Computed values

crystal  case  functional  minimum H-bond length, surface O-H···O (H···acceptor distance) [angstrom]  largest C-O bond length change upon adsorption [angstrom]  largest Si-O bond length change upon adsorption [angstrom]  largest O-H bond length change upon adsorption [angstrom]
Si(OH)(OtBu)3 adsorbed on α-cristobalite SiO2(101) with 4.9 single silanols per nm²  adsorbed without dissociation, 0.61/nm²  r2SCAN+rVV10  1.67  0.021  0.020  0.020